{"formula": "monoclinic O2Zr", "case": "Fe_{Zr}, charge +1, spin 5/2, about C1 symmetry, nucleus: Zr with 7 O at 2.04 to 2.29 Å, 3.15 Å from the atom with the most spin", "xc": "r2SCAN on HSE06 geometries", "remark": "not checked against measurements", "⁹¹Zr nuclear quadrupole coupling constant (NQCC) [MHz]": -22.4}
{"formula": "HfO4Zr", "sg": "Pc", "case": "Ge_{Hf}, polar orthorhombic phase, Hf and Zr in alternate (001) planes, charge -1, spin 1/2, about C1 symmetry, nucleus: Zr with 7 O at 2.06 to 2.29 Å, 3.45 Å from the atom with the most spin", "xc": "PBEsol on HSE06 geometries", "remark": "this charge is never the stable one; the sign means little, as η is near 1", "⁹¹Zr nuclear quadrupole coupling constant (NQCC) [MHz]": 18.3}